First-principles data

r²SCAN+SOC run on Al1 B2 Ga1 W2 in C2, monoclinic, germanium on the aluminum site, site fraction 1/5 finished: N(E) within ~0.4 eV of EF = 0.203 states/eV per atom
PBEsol run on Ge1 Li2 O6 Te1 in R3, rhombohedral finished: E_form = -1.72 eV atom⁻¹
revPBE run on epsilon-Ti2N in P42/mnm, neutral N vacancy, 24-atom cell, Ti-rich (remark: doubtful: it includes the strain energy of another functional's geometry) finished: E_f = 0.24 eV
r2SCAN run on Al1 Ga1 In2 O6 in R3, rhombohedral (remark: doubtful: it includes the strain energy of another functional's geometry) finished: E_form = -2.18 eV atom⁻¹
PBEsol+D3 run on Al4 Bi2 P1 Sb1 in I4̄2m, tetragonal (remark: doubtful: it includes the strain energy of another functional's geometry) finished: E_form = -0.07 eV atom⁻¹
HSE06 run on InAlPAs in R3m, (11-20) surface, 10.3 Å film finished: calculated minimum vertical band gap = 1.841 eV
MACE-MPA-0 (machine-learned potential) run on O4 Si1 Sn1 in P2₁, monoclinic finished: E_form = -2.21 eV atom⁻¹
PBE run on (101̄1) Co6 Ge6 Ti1 surface in P6/mmm, hexagonal, thickness t = 3.8 Å finished: work function Φ = 4.60 eV